amorphous In-Ga-Zn oxide (In:Ga:Zn = 3:2:1), O atom (bonded to 1 In, 2 Ga and 1 Zn; 2.83 Å from the defect) at an O vacancy holding one H (charge -1; as H on metal; the missing O was bonded to 2 In, 1 Ga and 1 Zn; nearest metals Ga at 2.1 Å, In at 2.1 Å, Zn at 2.5 Å, In at 2.5 Å and In at 3.6 Å) / HSE06 on r2SCAN geometries (remark: such values missed their lab check; a learned potential made the glass; metals trap two of the electrons, and in HSE06 such forms are almost never as stable as charge +1; includes a lasting rearrangement of the glass) / ¹⁷O quadrupolar coupling constant C_Q 3.05 MHz
gallium zinc oxide (amorphous, 2 Ga per 1 Zn), O atom (bonded to 3 Ga; 2.97 Å from the defect) at an O vacancy (charge +2; the missing O was bonded to 3 Ga; nearest metals Ga at 2.1 Å, Ga at 2.1 Å, Ga at 2.6 Å, Ga at 2.8 Å and Zn at 2.9 Å) / DFT (r2SCAN) (remark: such values missed their lab check; a learned potential made the glass) / ¹⁷O quadrupolar coupling constant C_Q 5.83 MHz / electric field gradient asymmetry parameter 0.25
a-InGaZnO4 at a low density of 4.75 g/cm³, O atom (bonded to 2 In, 1 Ga and 1 Zn; 3.37 Å from the defect) at two interstitial H from a split H2 (charge 0; as one H on metal and a hydroxyl; the metals nearest to either H are Zn at 1.9 Å, In at 1.9 Å, Ga at 2.4 Å, In at 2.5 Å and Zn at 3.2 Å) / HSE06 on r2SCAN geometries (remark: such values missed their lab check; a learned potential made the glass) / ¹⁷O quadrupolar coupling constant C_Q 2.02 MHz
indium gallium oxide (amorphous, 1 In per 2 Ga), O atom (bonded to 1 In and 3 Ga; to 1 In and 2 Ga without the defect; 2.50 Å from the defect) at an O vacancy holding one H (charge +1; as H on metal; the missing O was bonded to 3 Ga; nearest metals Ga at 1.7 Å, Ga at 1.9 Å, Ga at 2.2 Å, In at 3.2 Å and Ga at 3.7 Å) / DFT (r2SCAN) (remark: such values missed their lab check; a learned potential made the glass; includes a lasting rearrangement of the glass) / ¹⁷O quadrupolar coupling constant C_Q 2.04 MHz / electric field gradient asymmetry parameter 0.81
a-Ga2O3, O atom (bonded to 3 Ga; 3.56 Å from the defect) at interstitial H (charge +1; as a hydroxyl; nearest metals Ga at 2.4 Å, Ga at 2.4 Å, Ga at 2.6 Å, Ga at 2.7 Å and Ga at 3.4 Å) / LAK on r2SCAN geometries (remark: such values missed their lab check; a learned potential made the glass) / ¹⁷O quadrupolar coupling constant C_Q -5.03 MHz
amorphous In-Ga-Zn oxide (In:Ga:Zn = 3:1:1), O atom (bonded to 1 In, 1 Ga and 2 Zn; 3.34 Å from the defect) at an O vacancy (charge +2; the missing O was bonded to 2 In and 2 Zn; nearest metals In at 2.0 Å, In at 2.2 Å, Zn at 2.6 Å, Zn at 2.9 Å and Zn at 3.1 Å) / DFT (r2SCAN) (remark: such values missed their lab check; a learned potential made the glass; includes a lasting rearrangement of the glass) / ¹⁷O quadrupolar coupling constant C_Q -1.99 MHz / electric field gradient asymmetry parameter 0.36
amorphous InGaZnO_x (In/Ga/Zn molar ratio 4/1/1), O atom (bonded to 1 In, 1 Ga and 2 Zn; 3.59 Å from the defect) at interstitial H (charge -1; as a hydroxyl; nearest metals Zn at 2.4 Å, In at 2.7 Å, In at 3.1 Å, Ga at 3.1 Å and Ga at 3.2 Å) / LAK on r2SCAN geometries (remark: such values missed their lab check; a learned potential made the glass; it may ionize in a larger cell; metals trap two of the electrons, and in HSE06 such forms are almost never as stable as charge +1; includes a lasting rearrangement of the glass; the sign means little, as η is near 1) / ¹⁷O quadrupolar coupling constant C_Q -2.58 MHz
gallium zinc oxide (amorphous, 1 Ga per 2 Zn), O atom (bonded to 4 Zn; 2.61 Å from the defect) at interstitial H (charge -1; as H on metal; nearest metals Zn at 1.6 Å, Zn at 2.0 Å, Zn at 2.7 Å, Zn at 2.9 Å and Zn at 3.0 Å) / DFT (r2SCAN) (remark: such values missed their lab check; a learned potential made the glass; usually not the lowest form at this charge; includes a lasting rearrangement of the glass) / ¹⁷O quadrupolar coupling constant C_Q 1.53 MHz / electric field gradient asymmetry parameter 0.37
amorphous In-Ga-Zn oxide (In:Ga:Zn = 1:2:1), O atom (bonded to 2 In and 2 Zn; 3.41 Å from the defect) at an O vacancy (charge 0; the missing O was bonded to 2 Ga and 1 Zn; nearest metals Zn at 1.6 Å, Ga at 1.7 Å, Ga at 2.3 Å, Ga at 2.8 Å and Zn at 3.7 Å) / LAK on r2SCAN geometries (remark: such values missed their lab check; a learned potential made the glass) / ¹⁷O quadrupolar coupling constant C_Q 2.68 MHz
amorphous In-Ga-Zn oxide (In:Ga:Zn = 2:3:1), O atom (bonded to 2 In and 2 Zn; 3.97 Å from the defect) at an O vacancy (charge 0; the missing O was bonded to 2 In, 1 Ga and 1 Zn; nearest metals In at 1.9 Å, Ga at 2.2 Å, Zn at 2.4 Å, In at 2.8 Å and Ga at 3.5 Å) / DFT (r2SCAN) (remark: such values missed their lab check; a learned potential made the glass) / ¹⁷O quadrupolar coupling constant C_Q 2.14 MHz / electric field gradient asymmetry parameter 0.40
amorphous In-Zn oxide (In:Zn = 2:1), O atom (bonded to 2 In and 1 Zn; 3.87 Å from the defect) at interstitial H (charge -1; as H on metal; nearest metals In at 1.8 Å, In at 2.0 Å, Zn at 2.9 Å, Zn at 3.1 Å and In at 3.4 Å) / DFT (r2SCAN) (remark: such values missed their lab check; a learned potential made the glass; usually not the lowest form at this charge) / ¹⁷O quadrupolar coupling constant C_Q 3.68 MHz / electric field gradient asymmetry parameter 0.53
indium gallium oxide (amorphous, 1 In per 1 Ga), O atom (bonded to 1 In and 2 Ga; 3.92 Å from the defect) at an O vacancy (charge +2; the missing O was bonded to 1 In and 2 Ga; nearest metals Ga at 1.7 Å, Ga at 1.8 Å, In at 2.1 Å, Ga at 2.9 Å and Ga at 3.2 Å) / LAK on r2SCAN geometries (remark: such values missed their lab check; a learned potential made the glass; includes a lasting rearrangement of the glass) / ¹⁷O quadrupolar coupling constant C_Q 5.02 MHz
indium gallium oxide (amorphous, 1 In per 5 Ga), O atom (bonded to 3 Ga at 1.84 to 1.91 Å), undefected host, quenched structure no. 5 / r2SCAN with semicore states (remark: such values missed their lab check; a learned potential made the glass) / ¹⁷O quadrupolar coupling constant C_Q 3.61 MHz
amorphous InGaZnO_x (In/Ga/Zn molar ratio 2/1/3), O atom (bonded to 4 Zn; 3.70 Å from the defect) at interstitial H (charge -1; as a hydroxyl; nearest metals Zn at 2.3 Å, Zn at 2.4 Å, Zn at 2.5 Å, Zn at 2.6 Å and In at 2.8 Å) / DFT (r2SCAN) (remark: such values missed their lab check; a learned potential made the glass; metals trap two of the electrons, and in HSE06 such forms are almost never as stable as charge +1; includes a lasting rearrangement of the glass) / ¹⁷O quadrupolar coupling constant C_Q 2.33 MHz / electric field gradient asymmetry parameter 0.60
amorphous InGaZnO_x (In/Ga/Zn molar ratio 5/1/6), O atom (bonded to 2 In and 1 Ga; 3.65 Å from the defect) at interstitial H (charge -1; as a hydroxyl; nearest metals Ga at 2.4 Å, In at 2.5 Å, Ga at 2.5 Å, Zn at 2.6 Å and Zn at 2.6 Å) / DFT (r2SCAN) (remark: such values missed their lab check; a learned potential made the glass; it may ionize in a larger cell; metals trap two of the electrons, and in HSE06 such forms are almost never as stable as charge +1; includes a lasting rearrangement of the glass) / ¹⁷O quadrupolar coupling constant C_Q -5.21 MHz / electric field gradient asymmetry parameter 0.72
a-In2O3, O atom (bonded to 4 In; 3.01 Å from the defect) (the higher in coupling of 2 such) at an O vacancy holding one H (charge +1; as H on metal; the missing O was bonded to 4 In; nearest metals In at 2.3 Å, In at 2.4 Å, In at 2.5 Å, In at 2.5 Å and In at 3.0 Å) / DFT (r2SCAN) (remark: such values missed their lab check; a learned potential made the glass) / ¹⁷O quadrupolar coupling constant C_Q 3.24 MHz / electric field gradient asymmetry parameter 0.52
amorphous InGaZnO_x (In/Ga/Zn molar ratio 10/1/1), O atom (bonded to 3 In and 1 Zn; 3.11 Å from the defect) at an O vacancy (charge 0; the missing O was bonded to 2 In and 1 Ga; nearest metals In at 1.7 Å, Ga at 1.8 Å, In at 2.6 Å, Zn at 3.7 Å and Ga at 3.8 Å) / DFT (r2SCAN) (remark: such values missed their lab check; a learned potential made the glass; the sign means little, as η is near 1) / ¹⁷O quadrupolar coupling constant C_Q 2.74 MHz / electric field gradient asymmetry parameter 0.97
amorphous InGaZnO_x (In/Ga/Zn molar ratio 1/4/1), O atom (bonded to 2 Ga and 2 Zn; 2.98 Å from the defect) at an O vacancy (charge +2; the missing O was bonded to 2 Ga and 1 Zn; nearest metals Zn at 2.0 Å, Ga at 2.4 Å, Ga at 3.0 Å, Zn at 3.5 Å and In at 3.6 Å) / LAK on r2SCAN geometries (remark: such values missed their lab check; a learned potential made the glass) / ¹⁷O quadrupolar coupling constant C_Q 3.08 MHz
gallium zinc oxide (amorphous, 1 Ga per 1 Zn), O atom (bonded to 3 Ga and 1 Zn; to 3 Ga without the defect; 3.98 Å from the defect) at an O vacancy (charge +2; the missing O was bonded to 4 Zn; nearest metals Zn at 2.3 Å, Zn at 2.5 Å, Zn at 2.7 Å, Zn at 2.7 Å and Ga at 3.3 Å) / DFT (r2SCAN) (remark: such values missed their lab check; a learned potential made the glass) / ¹⁷O quadrupolar coupling constant C_Q 3.35 MHz / electric field gradient asymmetry parameter 0.52
indium zinc oxide (amorphous, 1 In per 1 Zn), O atom (bonded to 4 In; 3.18 Å from the defect) at interstitial H (charge -1; as H on metal; nearest metals In at 1.8 Å, In at 2.7 Å, Zn at 2.9 Å, In at 2.9 Å and Zn at 3.5 Å) / LAK on r2SCAN geometries (remark: such values missed their lab check; a learned potential made the glass; the structure isn't a minimum in HSE06; usually not the lowest form at this charge) / ¹⁷O quadrupolar coupling constant C_Q 1.99 MHz
amorphous Ga-Zn oxide (Ga:Zn = 5:1), O atom (bonded to 2 Ga and 1 Zn; to 3 Ga and 1 Zn without the defect; 3.84 Å from the defect) at an O vacancy with one H 2.8 Å away (charge -1; as H on metal; the missing O was bonded to 3 Ga; the metals nearest to the vacant site are Ga at 1.5 Å, Ga at 1.6 Å, Ga at 2.3 Å, Ga at 2.9 Å and Ga at 3.1 Å) / HSE06 on r2SCAN geometries (remark: such values missed their lab check; a learned potential made the glass; metals trap two of the electrons) / ¹⁷O quadrupolar coupling constant C_Q 5.31 MHz
amorphous In-Ga oxide (In:Ga = 2:1), O atom (bonded to 4 In; 3.11 Å from the defect) at interstitial H (charge -1; as H on metal; nearest metals In at 1.8 Å, Ga at 2.5 Å, Ga at 2.8 Å, Ga at 2.9 Å and Ga at 3.0 Å) / LAK on r2SCAN geometries (remark: such values missed their lab check; a learned potential made the glass; usually not the lowest form at this charge; includes a lasting rearrangement of the glass) / ¹⁷O quadrupolar coupling constant C_Q 1.52 MHz
indium zinc oxide (amorphous, 1 In per 2 Zn), O atom (bonded to 4 Zn; 3.21 Å from the defect) at an O vacancy (charge 0; the missing O was bonded to 4 Zn; nearest metals Zn at 1.6 Å, Zn at 1.7 Å, Zn at 1.8 Å, Zn at 2.4 Å and Zn at 3.4 Å) / DFT (r2SCAN) (remark: such values missed their lab check; a learned potential made the glass) / ¹⁷O quadrupolar coupling constant C_Q 2.61 MHz / electric field gradient asymmetry parameter 0.79
gallium zinc oxide (amorphous, 1 Ga per 5 Zn), O atom (bonded to 2 Ga and 1 Zn; 3.05 Å from the defect) at interstitial H (charge -1; as H on metal; nearest metals Zn at 1.6 Å, Zn at 1.7 Å, Zn at 2.7 Å, Zn at 2.9 Å and Zn at 3.0 Å) / DFT (r2SCAN) (remark: such values missed their lab check; a learned potential made the glass; usually not the lowest form at this charge; includes a lasting rearrangement of the glass) / ¹⁷O quadrupolar coupling constant C_Q 5.69 MHz / electric field gradient asymmetry parameter 0.82